First-principles data

crystal  case  functional  result
the transition state of the gas-phase protolysis Al(CH3CH(CH3)O)(CH3)2 + HBr → Al(CH3CH(CH3)O)(CH3)Br + CH4  singlet path  ωB97X-D3(BJ)  Al-C distance (breaking bond) 2.03 Å; Al-C Mayer bond order (breaking bond) 0.86; H-Br distance (breaking bond) 1.55 Å; H-Br Mayer bond order (breaking bond) 0.66; Al-Br distance (forming bond) 2.68 Å; Al-Br Mayer bond order (forming bond) 0.39
reactant complex (RC) for the ligand-exchange reaction SnH$_{3}$(CH$_{3}$) + AlH$_{3}$ → SnH$_{4}$ + AlH$_{2}$(CH$_{3}$) in the gas phase  calculated as a singlet  ωB97X-D3(BJ)  Al-C distance (bond that the reaction forms) 3.63 Å; Al-C Mayer bond order (bond that the reaction forms) 0.00
transition state of the gas-phase ligand exchange Ir(EtCp)(CO)2 + Al(CH3)3 → Ir(CH3)(CO)2 + Al(EtCp)(CH3)2  reaction step 1 of 2 on the singlet potential energy surface  ωB97X-D3(BJ)  Al-C distance (bond that the reaction forms) 2.47 Å; Al-C Mayer bond order (bond that the reaction forms) 0.28
homogeneous gas-phase protolytic reaction between Al(C$_{2}$H$_{5}$)$_{2}$Cl and HCl producing Al(C$_{2}$H$_{5}$)Cl$_{2}$ and C$_{2}$H$_{6}$  -  ωB97X-D3(BJ)  Al-C distance (reacting bond in the first reactant) 1.95 Å; Al-C Mayer bond order (reacting bond in the first reactant) 1.06; Hirshfeld charge on the Al in the first reactant 0.56 e; H-Cl distance (reacting bond in the second reactant) 1.28 Å; H-Cl Mayer bond order (reacting bond in the second reactant) 0.99
entrance-channel complex of the gas-phase Al(C2H5)Cl2 + HCl → AlCl3 + C2H6 protolysis  in the singlet electronic state  ωB97X-D3(BJ)  Al-C distance (bond that the reaction breaks) 1.93 Å; Al-C Mayer bond order (bond that the reaction breaks) 1.07; H-Cl distance (bond that the reaction breaks) 1.29 Å; H-Cl Mayer bond order (bond that the reaction breaks) 0.93; Al-Cl distance (bond that the reaction forms) 2.58 Å; Al-Cl Mayer bond order (bond that the reaction forms) 0.35
reactant complex (RC) for the ligand-exchange reaction Ga(C$_{2}$H$_{5}$)$_{2}$(CH$_{3}$) + Al(CH$_{3}$)$_{3}$ → Ga(C$_{2}$H$_{5}$)(CH$_{3}$)$_{2}$ + Al(C$_{2}$H$_{5}$)(CH$_{3}$)$_{2}$ in the gas phase  calculated as a singlet  ωB97X-D3(BJ)  Al-C distance (bond that the reaction forms) 3.69 Å; Al-C Mayer bond order (bond that the reaction forms) 0.00
the product complex of the gas-phase ligand exchange Pt(CH3)3Cp + Al(CH3)3 → Pt(CH3)4 + Al(CH3)2Cp  singlet  ωB97X-D3(BJ)  Al-C distance (bond that the reaction forms) 2.06 Å; Al-C Mayer bond order (bond that the reaction forms) 1.07